We ran HSE06 on interstitial H near the interface of pseudomorphic Al0.5Ga0.5N on GaN(0001) (5.1 Å into the GaN from interface 2, the N face, (000-1), of GaN against Al0.5Ga0.5N, bonded to 1 N at charge +1, bonded to 3 Ga at charge -1) (remark: one site in one model; a metastable level; this method missed its lab check) and found that its vertical trap level above EV of GaN, charge state 0 → -1 is 3.08 eV, its relaxation energy after the vertical transition from charge 0 to -1 is 1.06 eV, its vertical trap level above EV of GaN, charge state -1 → 0 is 1.13 eV, its relaxation energy after the vertical transition from charge -1 to 0 is 0.89 eV and its mass-weighted displacement ΔQ between charge states 0 and -1 is 2.2 amu^½ Å.
We ran HSE06 on nitrogen vacancy near the Si3N4/GaN(1-100) interface (4.1 Å into the amorphous Si3N4 from interface 2, at a site bonded to 3 Si) (remark: one site in one model; one charge is only metastable; this method missed its lab check; includes rebonding) and found that its vertical trap level above EV of GaN, charge state 0 → +1 is 2.13 eV, its relaxation energy after the vertical transition from charge 0 to +1 is 1.75 eV and its mass-weighted displacement ΔQ between charge states +1 and 0 is 6.4 amu^½ Å.
We ran HSE06 on Ga-vacancy defect near the interface of a pseudomorphically strained Al0.25Ga0.75N epilayer on GaN(0001) (3.6 Å into the GaN from interface 1, the Ga face, (0001), of GaN against Al0.25Ga0.75N, at a site bonded to 4 N) (remark: one site in one model; a metastable level; the defect moves or rebonds away from this site; a broken-symmetry spin state; this method missed its lab check; includes rebonding) and found that its vertical trap level above EV of GaN, charge state +2 → +1 is 1.99 eV, its relaxation energy after the vertical transition from charge +2 to +1 is 1.05 eV and its mass-weighted displacement ΔQ between charge states +2 and +1 is 12.0 amu^½ Å.
We ran HSE06 on oxygen vacancy near the Al2SiO5/GaN(0001) interface (0.8 Å into the amorphous Al2SiO5 from interface 1, the Ga face, (0001), of GaN against Al2SiO5, at a site bonded to 2 Al + 1 Ga) (remark: one site in one model; this method missed its lab check; includes rebonding) and found that its vertical trap level above EV of GaN, charge state +1 → 0 is 3.74 eV, its relaxation energy after the vertical transition from charge +1 to 0 is 1.01 eV, its vertical trap level above EV of GaN, charge state 0 → +1 is 1.29 eV, its relaxation energy after the vertical transition from charge 0 to +1 is 1.44 eV and its mass-weighted displacement ΔQ between charge states +1 and 0 is 8.8 amu^½ Å.